Calculated properties

With OFR2, we obtain for NbScGe (P4/nmm, #129) an average volume per atom of 18.7 A^3/atom. With r2SCAN meta-GGA, we obtain for NaSrInF6 (P312) (at 7.5 GPa) a cell parameter a of 5.577 Å, a c lattice constant of 4.721 Å, a density ρ of 4.433 g/cm^3, an average distance from each atom to its closest neighbor of 2.101 Å, a minimum first-shell distance around Sr of 2.352 Å and a longest Sr bond length in the first coordination shell of 2.352 Å. Calculations on PbS2 (I4/mcm) with DFT-LDA yield a maximum phonon frequency at Γ (simulation cell) of 484.3 cm^-1. Calculations on SnGe (C2/m) with DFT (PBEsol) yield a density ρ of 7.040 g/cm^3, an average distance from each atom to its closest neighbor of 2.736 Å, a cell parameter a of 6.151 Å, a unit-cell parameter b of 5.568 Å, a c lattice constant of 5.979 Å and a β angle of the conventional unit cell of 118.2 °. Calculations on Ge$_{2}$AlTaO$_{6}$ (Pmm2, #25) with DFT (PBEsol) yield a lowest optical-branch frequency at the BZ center (negative for an imaginary mode) of -228.0 cm^-1, an average ε$_{∞}$ of 6.134 and a polarization-averaged long-wavelength refractive index of 2.477. With r2SCAN+D4, we obtain for ordered Mg$_{0.25}$Hg$_{0.75}$Te (P$\bar{4}$3m, #215) a mixing energy relative to HgTe and MgTe in the F$\bar{4}$3m structure of 12.69 meV per atom. With vdW-DF3-opt2, we obtain for Zn$_{2}$Mg$_{3}$Ag (Amm2, #38) an average volume per atom of 17.6 A^3/atom. With HSE06 hybrid DFT, we obtain for SnCd$_{2}$GeP$_{4}$ (I$\bar{4}$, #82) (+3.6% biaxial strain in (100), no Poisson relaxation) a lowest optical-branch frequency at the BZ center (negative for an imaginary mode) of 66.80 cm^-1. Calculations on PdY (Cmcm, #63) with SevenNet-l3i5 (machine-learned potential) yield an average volume per atom of 22.7 A^3/atom. With DFT-LDA, we obtain for GaHg$_{2}$CuS$_{4}$ (I$\bar{4}$, #82) an enthalpy of formation of -0.48 eV per atom. Calculations on Ni$_{3}$ZnY$_{2}$ (R$\bar{3}$m, #166) with DFT (PBEsol) yield a density of states within about 0.2 eV of the Fermi energy of 0.696 states/eV per atom. Calculations on Zn$_{2}$Cd$_{4}$Ca (I4/mmm, #139) with r2SCAN meta-GGA yield an enthalpy of formation of -0.14 eV per atom. With r2SCAN meta-GGA, we obtain for AgNaK$_{2}$O$_{2}$ (P$\bar{4}$m2, #115) (remark: doubtful) a total (electronic + ionic) dielectric constant of 18.2. Calculations on RbKLiP (P63mc) with PET-OMat-S (machine-learned potential) yield an enthalpy of formation of -0.31 eV per atom. With PET-OMat-S (machine-learned potential), we obtain for SrSbBiO6 (P312) (-1.5% uniaxial strain along [11-20]) an energy relative to the unstrained structure of 1.402 meV per atom and a uniaxial stress (tension positive) of -1.840 GPa. Calculations on NiGe (P2$_{1}$3, #198) with HSE06 hybrid DFT yield a lowest optical-branch frequency at the BZ center (negative for an imaginary mode) of 79.01 cm^-1.